DFT results

crystal & space group & system & theory & remark & result \\
\hline
amorphous SiO2 with 4.1 Si-CH3 per nm² & - & O atom (in a molecule with no bond to the surface; bonded to H and P; donating an H bond to O; one of 2 alike) of intact adsorbed BuPO3H2, coverage 0.69 per nm² & r2SCAN on r2SCAN+rVV10 geometries & one small patch, and a learned potential made the glass & O Bader charge (ground state) -1.43 e; atoms-in-molecules (AIM) charge on O with the core vacancy present and its charge counted -0.86 e; change in adsorbate Bader electron population from the ground state to the core-hole state (overestimates electron transfer) 0.09; full span of initial-state O 1s XPS shifts within the set of like atoms (highest − lowest) 0.07 eV \\
hydroxylated monoclinic ZrO2(-111), with 4.5 bridging OH per nm² & - & surface O atom (bonded to H and Zr; accepting an H bond from O; 0.4 Å above the adsorbate-free surface's top heavy atom) beside intact adsorbed SiMe3(NMe2), coverage 0.75 per nm² & r2SCAN on r2SCAN+rVV10 geometries & a bond of the surface opens & O Bader charge (ground state) -1.26 e; atoms-in-molecules (AIM) charge on O with the core vacancy present and its charge counted -0.86 e \\
baddeleyite-type hafnium(IV) oxide & - & Zr-H pair (Zr_{Hf}–H_{i}), net charge -1 e & r²SCAN & - & mean Bader charge per atom for 2 O atoms lying 1.9 Å from the defect center -1.28 e; q_Bader(O) for one atom 2.0 Å from the defect center -1.34 e; q_Bader(O) for one atom 2.3 Å from the defect center -1.35 e; q_Bader(Hf) for one atom 2.5 Å from the defect center 2.58 e; q_Bader(O) for one atom 2.8 Å from the defect center -1.29 e; q_Bader(Hf) for one atom 2.8 Å from the defect center 2.64 e \\
hydroxylated α-Al2O3(0001), with 15.3 bridging OH per nm² & - & O atom (in C2H6AlO3; bonded to O and Al; accepting an H bond from O) of the adsorbed product of the step O-AlMe2* + O3 → O-AlMe(OOOMe)* (earlier: AlMe3 monomer binds at O-H and loses Me as CH4), coverage 0.73 per nm² & r2SCAN on r2SCAN+rVV10 geometries & the product may have lower forms & O Bader charge (ground state) -0.73 e; atoms-in-molecules (AIM) charge on O with the core vacancy present and its charge counted -0.39 e; change in adsorbate Bader electron population from the ground state to the core-hole state (overestimates electron transfer) 0.13 \\
amorphous InGaZnO4 bearing 6.9 OH groups per square nanometer & - & O atom (in C5HF6O2; bonded to C, and to Ga of the surface; one of 2 alike) of reacted hexafluoroacetylacetone (enol) (split into C5HF6O2 (on Ga) and H (on O)), coverage = 0.86/nm2 & r2SCAN on r2SCAN+rVV10 geometries & one small patch, and a learned potential made the glass; the surface is metastable, as it has a lower form; other products may be lower & O Bader charge (ground state) -1.20 e; atoms-in-molecules (AIM) charge on O with the core vacancy present and its charge counted -0.73 e; change in adsorbate Bader electron population from the ground state to the core-hole state (overestimates electron transfer) 0.15; full span of initial-state O 1s XPS shifts within the set of like atoms (highest − lowest) 0.22 eV \\
monoclinic hafnium zirconate & Pc, No. 7 & Sc on the Hf site, polar o-phase, (001) planes stacked Hf/Zr/Hf/Zr, q = -1 & r²SCAN & - & q_Bader(O) for one atom 3.5 Å from the defect center -1.32 e; mean Bader charge per atom for 2 Hf atoms lying 3.5 Å from the defect center 2.65 e; q_Bader(Zr) for one atom 3.7 Å from the defect center 2.66 e \\
diamond-cubic Ge & Fd-3m & B on Ge's site next to interstitial O, at the measured lattice, charge -1, atom: O with 1 B at 1.37 Å and 1 Ge at 1.79 Å, part of the defect & r²SCAN & - & net Bader charge on O in the ground state -1.47 e \\